Simulation summary

[DFT-r2SCAN] Rb2LiBO3 (C2): mean Bader charge (Rb) = 0.84 e, mean Bader charge (Li) = 0.89 e, mean Bader charge (B) = 2.37 e, mean Bader charge (O) = -1.64 e
[DFT-r2SCAN] MgSbF5 (P21/c): distance to the next valence band = 0.00 eV
[DFT-r2SCAN] LaPtAu4 (R3m): elastic constant (C11) = 170 GPa, elastic constant (C12) = 117 GPa, elastic constant (C13) = 106 GPa, elastic constant (C33) = 203 GPa, elastic constant (C44) = 44.8 GPa, elastic constant (C14) = 13.7 GPa
[DFT-r2SCAN] LiNbO3-type ZnSnO3: field gradient Vzz (O) = 6.51 ×10²¹ V/m², field gradient's asymmetry (O) = 0.93, quadrupole coupling size (O) = 4.03 MHz, highest NQR line (O) = 1.08 MHz
[DFT-r2SCAN] Rb2Cu2ThS4 (C2/m): volume = 24.4 Å³ per atom
[DFT-r2SCAN] Pd6AgAs (C2/m): colour CIELAB (L*) = 81, colour CIELAB (a*) = 1, colour CIELAB (b*) = 5, colour CIELAB (C*) = 5
[DFT-r2SCAN] TaNi4Ag (F-43m): permittivity at 633 nm (ε1) = -7.8, permittivity at 633 nm (ε2) = 22
[r2SCAN+rVV10] KGaPu2Cl8 (P2/m): electron effective mass = 15.00 electron masses
[r2SCAN+rVV10] BiAsO3 (P21/m): energy above hull = 98 meV/atom, cohesive energy = 4.13 eV/atom, density = 6.84 g/cm³, formation energy with spin-orbit coupling = -1.207 eV/atom
[r2SCAN+rVV10] C7H4F2O2 (P21/c): formation energy = -0.56 eV per atom
[r2SCAN+rVV10 shifted to the HSE06 gap] C18H20N6O6 (P-1): refractive index at 589 nm (at 21° from a) = 1.63, refractive index at 589 nm (at 7° from b) = 1.85, refractive index at 589 nm (at 24° from c) = 1.98
[r2SCAN+rVV10] Sr4SbPBr2 (P2/m): hole mass (along b) = 0.34 m_e, hole mass (at 9° from [101]) = 4.3 m_e, hole mass (at 7° from [10−1]) = 19 m_e
[r2SCAN+U] LiNiAcF6 (P312): magnetisation = 0.19 T
[DFT-r2SCAN] Li2BeGeO4 (I-4): mean Bader charge (Li) = 0.89 e, mean Bader charge (Be) = 1.76 e, mean Bader charge (Ge) = 2.42 e, mean Bader charge (O) = -1.49 e
[DFT-r2SCAN] Li2ZrSn3S6 (C2/m): distance to the next valence band = 0.98 eV
[DFT-r2SCAN] Li3AuSe2 (Ibam): nearest neighbours (Au–Se) = 2.44 Å, nearest neighbours (Li–Se) = 2.61 Å